{"compound": "amorphous InGaZnO4 (cooled at 270 K/ps)", "system": "O atom (bonded to 1 In, 1 Ga and 1 Zn at 1.84 to 2.13 Å) (the lower in coupling of 2 such), defect-free, quenched sample 5", "method": "LAK on r2SCAN geometries", "remark": "such values missed their lab check; a learned potential made the glass", "¹⁷O quadrupole coupling constant (C_Q) [MHz]": 4.66}